Simulation summary

When Cu$_4$In$_3$AlSe$_8$ (P1) is calculated with r²SCAN+rVV10, the K$_0$ is 67 GPa. We ran the study of adsorption in HSE06+D4 (starting from r²SCAN's structures) on the (112) surface of W$_2$NiB$_2$ (Immm) and found that its O adsorption energy (HSE06+D4) is -1.41 eV. We ran r2SCAN on Na6Ag7 (R-3m) and found that its K$_0$ is 36 GPa. When a nitrogen interstitial (N$_{i}$) in HfTaC (Pnma) is calculated with r2SCAN, the binding energy for single-N insertion is 2.90 eV, the excess volume of the cell with one added N atom over the pristine cell is 0.7 Å3 and the ΔM$_{tot}$ of the cell on adding one N atom is 0.00 μB. We ran r2SCAN on Ca8La (I4/mmm) and found that its shear modulus of elasticity is 10 GPa and its Young modulus is 24 GPa. We ran the study of a defect (r²SCAN+rVV10, against HSE06's band edges) on a phosphorus interstitial (P$_{i}$) in Ge$_2$As$_2$Se$_5$ (P$\bar{3}$m1) and found that its mid-gap defect formation energy in the most favourable chemical-potential limit is 0.90 eV and its interstitial formation energy at mid-gap (elemental reference) is 0.90 eV. We ran r2SCAN on a hydrogen interstitial (H$_{i}$) in YZr$_3$N$_4$ (Pm$\bar{3}$m) and found that its binding energy for single-H insertion is -1.38 eV, its excess volume of the cell with one added H atom over the pristine cell is 4.0 Å3 and its ΔM$_{tot}$ of the cell on adding one H atom is 0.00 μB. When the (01$\bar{1}$3) surface of BiIn$_2$Te$_3$ (P$\bar{3}$m1) is calculated with r2SCAN (remark: on the In side of (01−13), next to In), the E$_a$(H$_2$O(g) dissociative adsorption, r2SCAN) is 0.84 eV, the dissociation barrier of adsorbed H$_2$O (r2SCAN) is 1.21 eV, the r2SCAN transition-state energy for H$_2$O dissociation is 0.836 eV and the r2SCAN final-state (FS) energy of H$_2$O split into neighbouring adsorbates is 0.10 eV. When zinc tantalate (Imm2) is calculated with HSE06 with spin-orbit coupling where it matters, at 300 K, the electron density-of-states effective mass (HSE06) is 1.18 m0. When TaPd (P4/nmm) is calculated with r2SCAN, the atomic volume is 16.4 Å^3/atom. When Hf$_3$InC (Pm$\bar{3}$m) (ISPIN = 1) is calculated with r2SCAN, the K$_0$ is 152 GPa. When LuRhGe (Pnma) is calculated with r2SCAN, the mass density is 10.91 g/cm^3, the energy relative to competing phases is -38 meV/atom, the cohesive energy (E$_{coh}$) is 5.59 eV/atom and the density of states at the Fermi level is 0.34 per eV per atom.